## (0001) face of alpha-quartz SiO2 bearing 9.7 fluorine atoms per square nanometer, etch step (*O)SiF3 + H2O(g) → *OH + SiF3(OH)(g) (H2O breaking the last Si-O back bond; once the site has reacted with 1 HF), 1.44 nm² surface cell
transition-state theory on rev-vdW-DF2//r2SCAN+rVV10 results
remark: r2SCAN+rVV10 missed its lab check on barriers
log10 of the forward rate per vacant site (s⁻¹) from the gas at a reactant partial pressure of 1 Torr and 25 °C: -11.1
log10 of the forward rate per vacant site (s⁻¹) from the gas at a reactant partial pressure of 1 Torr and 250 °C: -5.7
log10 of the forward rate per vacant site (s⁻¹) from the gas at a reactant partial pressure of 1 Torr and 600 °C: -2.7
log10(k/s⁻¹) for barrier crossing from the adsorbed state at 25 °C: -5.2
log10(k/s⁻¹) for barrier crossing from the adsorbed state at 250 °C: 1.7